{"formula": "Ir4La3Ge4", "sg": "I-43m", "xc": "r²SCAN", "calculated band gap [eV]": 0.0}